Simulation summary

Compound  Space group  System  Theory  Remark  Result
zinc-blende CdTe  F-43m  interstitial Mg, with the pure elements as reservoirs  r2SCAN+rVV10 with HSE06 band edges  a lower state may be missing; not checked against measurements  defect formation energy at mid-gap -0.29 eV; ground-state defect charge for E_F − E_V = E_g/2 2 e
rock-salt ZnO co-doped with 25 at.% Li and 25 at.% Y (cation basis)  -  σ = 0, single SQS configuration, Zn24Li12Y12O48  LDA  the same calculation in HSE06 missed its lab check  calculated band gap (counting any defect levels) 2.4 eV
amorphous Ga2O3  -  O atom (neighbours Ga at 1.75 Å (which has 3 O), Ga at 1.81 Å (4 O); 2.66 Å from the defect) at an O vacancy (charge +2; the missing O was bonded to 3 Ga; nearest metals Ga at 2.4 Å, Ga at 2.5 Å, Ga at 2.7 Å, Ga at 3.1 Å and Ga at 3.7 Å), 1 eV broadening, energy scale calibrated to ZnO's measured peak  r2SCAN with a full core hole  not checked against measurements; a learned potential made the glass; includes a lasting rearrangement of the glass  cross section at the 1st of 4 maxima in the O K-edge NEXAFS spectrum 0.52 Mb; oxygen K-edge photoabsorption cross section at peak 2 of 4 0.70 Mb; oxygen K-edge X-ray absorption cross section at peak 3 of 4 1.01 Mb; O K-edge XAS intensity at the top of peak 4 of 4 (as a cross section) 0.63 Mb
grain-boundary diffusion of Mo along the (11-24)[1-100] symmetric tilt boundary of hcp Ru  -  -  PBEsol  the same calculation in r2SCAN missed its lab check  ΔE_seg (reference: most stable solute site in bulk Ru, negative = segregation favored) -0.18 eV